First-principles data

At the r2SCAN level, La₃Cu₂Ge₄ (No. 12) (uniaxial [100] strain of -1.2%) shows a lattice parameter a of 11.22 Å, a unit cell dimension b of 4.261 Å, a unit-cell parameter c of 8.490 Å, a ρ of 6.913 g/cm3, a mean nearest-neighbour (NN) spacing of 2.639 Å and a minimum first-shell coordination distance d_min of La of 3.138 Å.

According to PBEsol, Mn₃Co₄Ga (No. 123) has a lattice parameter a of 5.601 Å, a unit-cell parameter c of 2.842 Å, a ρ of 8.758 g/cm3 and a mean nearest-neighbour (NN) spacing of 2.422 Å.

At the r2SCAN level, NbMoW₅ (No. 8) (+3% biaxial strain parallel to (001)) shows a lattice parameter a of 8.042 Å, a unit cell dimension b of 4.641 Å, a unit-cell parameter c of 6.833 Å, a ρ of 15.70 g/cm3, a mean nearest-neighbour (NN) spacing of 2.672 Å and a minimum first-shell coordination distance d_min of Nb of 2.704 Å.

According to r2SCAN, CuAl2-type Mo₂B has a lattice parameter a of 5.544 Å, a unit-cell parameter c of 4.757 Å, a ρ of 9.209 g/cm3, a mean nearest-neighbour (NN) spacing of 2.377 Å, a minimum first-shell coordination distance d_min of B of 2.377 Å and a largest B–ligand distance in the first coordination shell of 2.379 Å. When it is measured, a = 5.547, c = 4.739 Å (tetragonal I4/mcm, 0 K) and the density is 9.26 g/cm³ (tetragonal).

According to HSE06, Ge₃Si₃N₈ (No. 146) (uniaxial [0001] strain of -3%) has a lattice parameter a of 9.399 Å, a unit-cell parameter c of 5.561 Å, a ρ of 4.850 g/cm3, a mean nearest-neighbour (NN) spacing of 1.750 Å, a minimum first-shell coordination distance d_min of N of 1.715 Å and a largest N–ligand distance in the first coordination shell of 1.834 Å.

According to r2SCAN, TaW₃C₂N₂ (No. 8) (uniaxial [001] strain of +0.8%) has a lattice parameter a of 7.582 Å, a unit cell dimension b of 2.914 Å, a unit-cell parameter c of 7.677 Å, a ρ of 15.47 g/cm3, a mean nearest-neighbour (NN) spacing of 2.192 Å and a minimum first-shell coordination distance d_min of C of 2.187 Å.

According to r2SCAN, Ti₂TaCu₆ (No. 191) (at 6 GPa) has a lattice parameter a of 7.244 Å, a unit-cell parameter c of 2.529 Å, a ρ of 9.506 g/cm3, a mean nearest-neighbour (NN) spacing of 2.436 Å, a minimum first-shell coordination distance d_min of Cu of 2.389 Å and a largest Cu–ligand distance in the first coordination shell of 2.737 Å.

At the r2SCAN level, ScCo₂C (No. 180) (uniaxial [11̄00] strain of +2.4%) shows a lattice parameter a of 4.783 Å, a unit-cell parameter c of 6.990 Å, a ρ of 6.391 g/cm3, a mean nearest-neighbour (NN) spacing of 2.048 Å, a minimum first-shell coordination distance d_min of Sc of 2.600 Å and a largest Sc–ligand distance in the first coordination shell of 2.931 Å.

According to r2SCAN, PbCdSTe (No. 119) has a lattice parameter a of 6.133 Å, a unit-cell parameter c of 11.83 Å, a ρ of 7.155 g/cm3 and a mean nearest-neighbour (NN) spacing of 2.870 Å.

At the r2SCAN level, Pt₆AgAu (No. 123) (+1.5% biaxial strain parallel to (001)) shows a lattice parameter a of 4.046 Å, a unit-cell parameter c of 7.759 Å, a ρ of 19.29 g/cm3, a mean nearest-neighbour (NN) spacing of 2.799 Å, a minimum first-shell coordination distance d_min of Pt of 2.795 Å and a largest Pt–ligand distance in the first coordination shell of 2.861 Å.

According to HSE06+D3, CF2OS (P21/c) (-2.25% biaxial strain in the (010) plane) has a lattice parameter a of 5.677 Å, a unit cell dimension b of 9.445 Å, a unit-cell parameter c of 6.545 Å, a ρ of 2.061 g/cm3, a mean nearest-neighbour (NN) spacing of 1.381 Å and a minimum first-shell coordination distance d_min of C of 1.188 Å.

At the PBEsol level, Mn₃CoGa₄ (No. 123) shows a lattice parameter a of 2.722 Å, a unit-cell parameter c of 13.62 Å, a ρ of 8.271 g/cm3, a mean nearest-neighbour (NN) spacing of 2.552 Å, a minimum first-shell coordination distance d_min of Ga of 2.468 Å and a largest Ga–ligand distance in the first coordination shell of 2.722 Å.

At the r2SCAN level, Ga₄NP₂Sb (No. 156) shows a lattice parameter a of 3.806 Å, a unit-cell parameter c of 12.68 Å, a ρ of 4.976 g/cm3 and a mean nearest-neighbour (NN) spacing of 2.247 Å.

At the PBEsol level, TaAg8 (I4/mmm) (-1.6% biaxial strain in the (001) plane) shows a lattice parameter a of 8.684 Å, a unit-cell parameter c of 3.977 Å, a ρ of 11.56 g/cm3, a mean nearest-neighbour (NN) spacing of 2.841 Å, a minimum first-shell coordination distance d_min of Ag of 2.835 Å and a largest Ag–ligand distance in the first coordination shell of 2.922 Å.

At the PBEsol level, Cs₂LiRhF₆ (No. 164) shows a lattice parameter a of 6.162 Å, a unit-cell parameter c of 5.137 Å, a ρ of 4.814 g/cm3 and a mean nearest-neighbour (NN) spacing of 2.210 Å.

According to r2SCAN, Ag₂PbSnO₄ (No. 187) has a lattice parameter a of 3.943 Å, a unit-cell parameter c of 9.953 Å, a ρ of 7.505 g/cm3 and a mean nearest-neighbour (NN) spacing of 2.170 Å.

At the PBEsol level, CoAu₇ (No. 139) shows a lattice parameter a of 5.726 Å, a unit-cell parameter c of 8.001 Å, a ρ of 18.20 g/cm3 and a mean nearest-neighbour (NN) spacing of 2.846 Å.

At the r2SCAN+rVV10 level, SnMoSSe₃ (No. 6) shows a lattice parameter a of 5.868 Å, a unit cell dimension b of 3.577 Å, a unit-cell parameter c of 6.739 Å, a ρ of 5.679 g/cm3, a mean nearest-neighbour (NN) spacing of 2.492 Å and an angle β between the conventional lattice vectors a and c of 91.55 °.

At the HSE06 level, MgZnSe₂ (No. 43) shows a lattice parameter a of 8.251 Å, a unit cell dimension b of 8.249 Å, a unit-cell parameter c of 11.60 Å, a ρ of 4.166 g/cm3 and a mean nearest-neighbour (NN) spacing of 2.499 Å.

According to r2SCAN+D3(BJ), fluorite-type PbO₂ has a lattice parameter a of 5.314 Å, a ρ of 10.59 g/cm3 and a mean nearest-neighbour (NN) spacing of 2.301 Å. In the lab, PbO2 (Fm-3m) shows a = 5.349 Å (fluorite). In the lab, PbO2 (plattnerite (tetragonal), P42/mnm) shows a density of 9.4 g/cm³.

According to PBEsol, MgMnSe₂ (No. 115) (at 6 GPa) has a lattice parameter a of 4.069 Å, a unit-cell parameter c of 5.556 Å, a ρ of 4.283 g/cm3, a mean nearest-neighbour (NN) spacing of 2.452 Å, a minimum first-shell coordination distance d_min of Mg of 2.487 Å and a largest Mg–ligand distance in the first coordination shell of 2.487 Å.

According to r2SCAN, Ti4RuFe3 (I4/mmm) has a lattice parameter a of 4.209 Å, a unit-cell parameter c of 23.83 Å, a ρ of 7.238 g/cm3, a mean nearest-neighbour (NN) spacing of 2.569 Å, a minimum first-shell coordination distance d_min of Fe of 2.558 Å and a largest Fe–ligand distance in the first coordination shell of 2.593 Å.

At the HSE06 level, Hg₂Zn₃Te₅ (No. 160) shows a lattice parameter a of 4.461 Å, a unit-cell parameter c of 54.76 Å, a ρ of 6.519 g/cm3 and a mean nearest-neighbour (NN) spacing of 2.696 Å.

At the HSE06 level, NaHCl₂ (No. 58) (uniaxial [010] strain of +1.5%) shows a lattice parameter a of 5.849 Å, a unit cell dimension b of 7.053 Å, a ρ of 1.823 g/cm3, a mean nearest-neighbour (NN) spacing of 1.875 Å, a minimum first-shell coordination distance d_min of Cl of 1.549 Å and a largest Cl–ligand distance in the first coordination shell of 1.549 Å.